compound & case & theory & remark & isotropic ¹³C hyperfine coupling a [MHz] & axial ¹³C hyperfine coupling b (A∥ = a + 2b) [MHz] & net spin on the atom (in its Voronoi cell) [electrons] \\
\hline
4H-SiC & F interstitial defect next to an Al-for-Si substitution, 4H polytype, charge -1, spin 1/2, on the hexagonal site of Si, about C1 symmetry, nucleus: C with 4 Si at 1.88 to 1.89 Å, 2.8 Å from the atom with the most spin & PBEsol on HSE06 geometries & this charge is never the stable one & 16.2 & 6.98 & 0.066 \\